Computed values

Sc4NiPt3Pd4Zn2Cd2 (No. 42) was studied in SG4 (remark: doubtful: it includes the strain energy of another functional's geometry), where its enthalpy of mixing ΔH_mix from the P-4m2 end members Sc2Pt2Pd2ZnCd and Sc2Ni2Pd2ZnCd equals 2.455 meV per atom.